Q: What does VASP (PBE, rigid bands) give for H|Si1Ge1|CH3 at +0.5% strain with 5×10¹² holes per cm²?
A: The electric-field-induced band gap shift is -45 meV and the SiO₂-equivalent thickness of the total gate capacitance is 1.80 nm.

Q: What does VASP (PBE, rigid bands) give for Cl|Si3|H at +2.2% strain with 16×10¹² electrons per cm²?
A: The electric-field-induced band gap shift is 23 meV and the SiO₂-equivalent thickness of the total gate capacitance is 1.58 nm.

Q: What does DFT (r2SCAN) give for Br|Ge1Si1|CN at −1.5% strain with 24×10¹² electrons per cm²?
A: The electric-field-induced band gap shift is 68 meV, the gate voltage is 1.73 V and the SiO₂-equivalent thickness of the total gate capacitance is 1.42 nm.

Task: estimate the DFT code (LDA, charged gate) result for CN|Si3|H at −2.6% strain with 12×10¹² electrons per cm².
Answer: electric-field-induced band gap shift -1 meV and SiO₂-equivalent thickness of the total gate capacitance 1.73 nm

Task: estimate the DFT (r2SCAN) result for H|Si3|F at +1.2% strain with 15×10¹² electrons per cm².
Answer: electric-field-induced band gap shift -55 meV

Q: What does VASP (PBE, rigid bands) give for H|Si5|H with 12.5×10¹² holes per cm²?
A: The electric-field-induced band gap shift is -50 meV, the gate voltage is -1.15 V and the SiO₂-equivalent thickness of the total gate capacitance is 1.85 nm.

Q: What does VASP (PBE, rigid bands) give for H|Si2Ge4|H at −1.5% strain with 8×10¹² holes per cm²?
A: The electric-field-induced band gap shift is -182 meV.

Task: estimate the DFT code (LDA, charged gate) result for H|Si3|F at +1% strain with 18×10¹² holes per cm².
Answer: electric-field-induced band gap shift -50 meV, gate voltage -1.74 V and SiO₂-equivalent thickness of the total gate capacitance 1.74 nm

Q: What does VASP (PBE, rigid bands) give for the electron-doped CH3/Si2/Br slab (ε = +2%, n2D = 2.5×10¹³ cm⁻²)?
A: The electric-field-induced band gap shift is -39 meV, the gate voltage is 3.69 V and the SiO₂-equivalent thickness of the total gate capacitance is 1.63 nm.

Task: estimate the DFT code (LDA, rigid bands) result for H|Ge4|H with 5×10¹² electrons per cm².
Answer: electric-field-induced band gap shift -25 meV, gate voltage 0.778 V and SiO₂-equivalent thickness of the total gate capacitance 2.27 nm

Q: What does Quantum ESPRESSO (PBE, charged gate) give for H|Si1Ge1Si1|H at +0.5% strain with 4×10¹² holes per cm²?
A: The electric-field-induced band gap shift is -16 meV, the gate voltage is -0.150 V and the SiO₂-equivalent thickness of the total gate capacitance is 1.89 nm.

Q: What does VASP (PBE, rigid bands) give for H|Ge1Si1|H at +0.5% strain with 7×10¹² holes per cm²?
A: The electric-field-induced band gap shift is 29 meV, the gate voltage is -0.497 V and the SiO₂-equivalent thickness of the total gate capacitance is 1.75 nm.

Q: What does our DFT code (LDA, rigid bands) give for H/Ge1Si2Ge2/H electron-doped to 1.5×10¹³ cm⁻² at a strain of +0.35%?
A: The electric-field-induced band gap shift is -119 meV.

Q: What does VASP (PBE, rigid bands) give for F|Ge2|Br at +1.5% strain with 12.5×10¹² electrons per cm²?
A: The electric-field-induced band gap shift is 18 meV.

Task: estimate the DFT (r2SCAN) result for CN|Si1Ge1Si1|F at −1.2% strain with 20×10¹² holes per cm².
Answer: electric-field-induced band gap shift -24 meV, gate voltage -5.81 V and SiO₂-equivalent thickness of the total gate capacitance 1.80 nm

Q: What does VASP (PBE, rigid bands) give for H|Si5|Br at +0.5% strain with 20×10¹² holes per cm²?
A: The electric-field-induced band gap shift is -125 meV and the SiO₂-equivalent thickness of the total gate capacitance is 1.82 nm.